DFT results

[DFT-r2SCAN] PdPtGe (P3m1), (11-20) surface, 4.1 Å film: E_surf = 1.4 J m⁻²